Calculated properties

We ran r2SCAN+rVV10 on the AsH3 adsorption complex on clean Co(0001) (adsorbed without dissociation, 1.19/nm²) (remark: at best metastable, as a reacted form is lower in r2SCAN+rVV10) and found that its shortest As-Co bond length between adsorbate and surface is 2.31 Å and its maximum change in As–H bond length upon adsorption is -0.005 Å.